When LiCuMnS2 (Fdd2, no. 43) is calculated with r²SCAN, the ΔE_f is -0.94 eV atom⁻¹. We ran r²SCAN on Li2MgHfO4 (P2/m, no. 10) and found that its ΔE_f is -2.94 eV atom⁻¹. When Sr2SeCl2 (P-3m1, no. 164) is calculated with PBE, the ΔE_f is -2.33 eV atom⁻¹. We ran r²SCAN on Nb3Ir3Ga2As (I-4m2, no. 119) and found that its ΔE_f is -0.64 eV atom⁻¹. When RaBaTi2S6 (P3m1, no. 156) is calculated with r²SCAN, the ΔE_f is -1.94 eV atom⁻¹. When K2CrVF6 (Fm-3m, no. 225) is calculated with r²SCAN, the ΔE_f is -2.97 eV atom⁻¹. We ran r2SCAN+rVV10 on GeB4O8 (Ccce, no. 68) and found that its ΔE_f is -2.34 eV atom⁻¹. We ran r2SCAN+rVV10 on LuOI (Pnma, no. 62) and found that its ΔE_f is -2.69 eV atom⁻¹. When S4O7Cl6 (C2, no. 5) is calculated with r2SCAN+D4, the ΔE_f is -0.75 eV atom⁻¹. We ran r2SCAN+rVV10 on Cs2LiYBi2 (Pmc2_1, no. 26) and found that its ΔE_f is -0.73 eV atom⁻¹. We ran r²SCAN on BiO2 (Pna21) and found that its ΔE_f is -1.10 eV atom⁻¹. When CaLaMn2Ge2 (P4mm, no. 99) is calculated with PBE, the ΔE_f is -0.43 eV atom⁻¹.